DFT results

Calculations on magnesium-doped HfO₂, monoclinic P21/c polymorph, 3.12% cation-site substitution, 1.56% of O sites vacant as compensation (ε_xx = ε_yy = 0% referred to the polar phase's (111) plane, this phase's own lowest-energy orientation, one SQS realization, Hf₃₁MgO₆₃) with r2SCAN+rVV10 (remark: the monoclinic phase is strongly distorted) yield an average transverse effective charge Z*_T of Mg of 2.28 e, an average transverse effective charge Z*_T of Hf of 5.16 e and an average transverse effective charge Z*_T of O of -2.58 e.